formula	space group	case	theory	remark	result
AgCuAs2Te2	#31	-	r2SCAN+D4	-	mean density of states in a window of roughly ±0.4 eV centred on E_F 0.202 states/eV per atom
Ti3ReSe8 (titanium rhenium selenide)	#187	at a pressure of 0.5 GPa	rev-vdW-DF2	-	mean density of states in a window of roughly ±0.4 eV centred on E_F 0.468 states/eV per atom
MnFe2Pd2Ni7 intermetallic	#25	uniaxially strained by -0.8% along [010]	TPSS	-	mean density of states in a window of roughly ±0.4 eV centred on E_F 0.708 states/eV per atom; spin polarization near E_F -46.59 %; largest local magnetic moment (spin contribution) 3.623 μ_B
Ti7C3N4	#107	under biaxial strain of +3% in the (001) plane	WC	-	mean density of states in a window of roughly ±0.4 eV centred on E_F 0.338 states/eV per atom
Hf5GaSn3 intermetallic	#193	-1.5% strain along [1-100], no Poisson relaxation	PBEsol	-	mean density of states in a window of roughly ±0.4 eV centred on E_F 0.545 states/eV per atom; strain energy 3.553 meV atom⁻¹; uniaxial stress (tension positive) -3.806 GPa
TaNbC2	P-6	-1.6% biaxial strain in the (0001) plane	PBEsol	-	mean density of states in a window of roughly ±0.4 eV centred on E_F 0.467 states/eV per atom; strain energy 6.551 meV atom⁻¹; direction-averaged in-plane stress σ_ip (positive for tension) -6.074 GPa
TiWN2	P-6m2	P-6m2 order with 25% unlike pairs	MS2	-	mean density of states in a window of roughly ±0.4 eV centred on E_F 0.191 states/eV per atom
Sr2RuSnO6	P4/mcc	-	LDA	-	mean density of states in a window of roughly ±0.4 eV centred on E_F 0.463 states/eV per atom; spin polarization near E_F -16.07 %; largest local magnetic moment (spin contribution) 0.454 μ_B
WNbAl10 intermetallic	#149	-	r²SCAN	doubtful	mean density of states in a window of roughly ±0.4 eV centred on E_F 0.269 states/eV per atom
Mg14SnSb (magnesium tin antimonide)	#38	-2.4% (001) biaxial strain, out-of-plane dimension fixed	LDA	-	mean density of states in a window of roughly ±0.4 eV centred on E_F 0.410 states/eV per atom
alpha-Ti3C2Si	-	under biaxial strain of +1.5% in the (0001) plane	PBE	-	mean density of states in a window of roughly ±0.4 eV centred on E_F 0.317 states/eV per atom; strain energy 6.405 meV atom⁻¹; direction-averaged in-plane stress σ_ip (positive for tension) 5.674 GPa
FeSn2	I4/mcm	no spin	rSCAN	-	mean density of states in a window of roughly ±0.4 eV centred on E_F 1.094 states/eV per atom